Calculated properties

At the r2SCAN+rVV10 level, Fr₂CuIr(CN)₆ (No. 225) shows a shear modulus of 2 GPa and a Young's modulus of 7 GPa.